Calculated properties

ordered Sr<sub>0.5</sub>Ca<sub>0.5</sub>Rh<sub>2</sub>Sn<sub>2</sub> (space group #65) by LDA (remark: doubtful: it includes the strain energy of another functional's geometry) -> energy of mixing from SrRh2Sn2 and CaRh2Sn2 in the I4/mmm structure 1.344 meV/atom